Computed values

formula; symmetry; functional; theoretical E_g (with SOC) [eV]
Cd3K2P4Sn; Cm, monoclinic; r2SCAN+rVV10; 0.00